formula  symmetry  case  theory  calculated minimum direct band gap [eV]
monoclinic BrCl₄ITl₂Zr  Cm, #8  (001) plane strained biaxially by +3%  PBEsol  2.581